Simulation summary

crystal, system, method, remark, result
CH3OH adsorbed on Ir(211) precovered with 1.6 hfac per nm², "1.82 nm² cell, hfac: hexafluoroacetylacetonate", optB88-vdW//rev-vdW-DF2, the same calculation in rev-vdW-DF2 missed its lab check on clean surfaces; the clean surface's cell may differ in width, ΔE_ads relative to the clean surface (positive = weaker adsorption) -0.40 eV
bare Ru(0001) slab, "reaction Ru(EtCp)(NC4H4) → C11H12NRu* + H* (by C-H scission; Ru(EtCp)(NC4H4) = (ethylcyclopentadienyl)(pyrrolyl)ruthenium) at a full inhibitor layer of aniline (bound by aniline → C6H6N* + ½ H2; 1.9 per nm²), in-plane cell area 1.57 nm², pressure of the gas 10 Pa", transition-state theory on rev-vdW-DF2//r2SCAN+rVV10, "not checked against measurements; a spectator ligand has slipped on or left its metal; assumes that the H is carried off; no path to this product was searched; the inhibitors move aside, over an unknown barrier; with estimated vibrations", "log10 of the net turnover frequency in s⁻¹ at 150 °C, neglecting competing reactions 4.1; log10 of the net turnover frequency in s⁻¹ at 250 °C, neglecting competing reactions 4.2; log10 of the net turnover frequency in s⁻¹ at 350 °C, neglecting competing reactions 4.1"